DFT results

At the r2SCAN level, Sr14Nb12O42N [P-1] (non-spin-polarized) shows a calculated density of 5.57 g/cm³, a cohesive energy Ec of 6.41 eV/atom and a DOS at the Fermi level of 0.101 per eV per atom.